First-principles data

1. BaAu2In2 (space group Pnma): r²SCAN interband ε2 (0.5 eV) 89, interband ε2 (0.75 eV) 54, interband ε2 (1 eV) 41, interband ε2 (1.25 eV) 31, interband ε2 (1.5 eV) 21, interband ε2 (2 eV) 11
2. rhombohedral Ca1 La1 Te2 (space group #166): r2SCAN+rVV10 interband ε2 (3 eV) 3.3, interband ε2 (5 eV) 7.6
3. orthorhombic Al2 Au8 Zn3 (space group #65): r²SCAN interband ε2 (0.5 eV) 89, interband ε2 (0.75 eV) 55, interband ε2 (1 eV) 42, interband ε2 (1.25 eV) 33, interband ε2 (1.5 eV) 25, interband ε2 (2 eV) 14
4. orthorhombic Ga3 Ge1 Zr4 (space group #25): r²SCAN interband ε2 (3 eV) 13, interband ε2 (5 eV) 11
5. Ca2PtIn3 (space group P63/mmc): r²SCAN interband ε2 (3 eV) 12, interband ε2 (5 eV) 6.0
6. tetragonal Nb4 Ru5 Zr1 (space group #123): r²SCAN interband ε2 (3 eV) 28, interband ε2 (5 eV) 18
7. tetragonal Ca2 Ir1 Zn7 (space group #115): r²SCAN interband ε2 (3 eV) 7.0, interband ε2 (5 eV) 5.3
8. V2Ni9As (space group P4/mmm): r²SCAN interband ε2 (0.5 eV) 70, interband ε2 (0.75 eV) 56, interband ε2 (1 eV) 60, interband ε2 (1.25 eV) 49, interband ε2 (1.5 eV) 50, interband ε2 (2 eV) 39
9. hexagonal Al5 Ba5 Si1 (space group #187): r²SCAN interband ε2 (3 eV) 15, interband ε2 (5 eV) 4.2
10. trigonal As2 Pb1 Zn2 (space group #164): r²SCAN interband ε2 (0.5 eV) 0.28, interband ε2 (0.75 eV) 2.3, interband ε2 (1 eV) 1.8, interband ε2 (1.25 eV) 5.8, interband ε2 (1.5 eV) 14, interband ε2 (2 eV) 29
11. tetragonal Al2 Ir1 Pt1 Sr1 (space group #129): r²SCAN interband ε2 (3 eV) 8.1, interband ε2 (5 eV) 5.3
12. tetragonal La2 Sn9 Sr1 (space group #123): r²SCAN interband ε2 (0.5 eV) 71, interband ε2 (0.75 eV) 66, interband ε2 (1 eV) 65, interband ε2 (1.25 eV) 46, interband ε2 (1.5 eV) 35, interband ε2 (2 eV) 19
13. tetragonal TiBe12: r²SCAN interband ε2 (3 eV) 13, interband ε2 (5 eV) 13
14. orthorhombic B2 Ni5 Y1 (space group #71): r²SCAN interband ε2 (3 eV) 12, interband ε2 (5 eV) 5.3
15. tetragonal Ca4 Pd1 Pt3 (space group #123): r²SCAN interband ε2 (0.5 eV) 63, interband ε2 (0.75 eV) 49, interband ε2 (1 eV) 55, interband ε2 (1.25 eV) 53, interband ε2 (1.5 eV) 30, interband ε2 (2 eV) 12
16. rhombohedral Ge2 Se3 (space group #166): r2SCAN+rVV10 interband ε2 (3 eV) 12, interband ε2 (5 eV) 13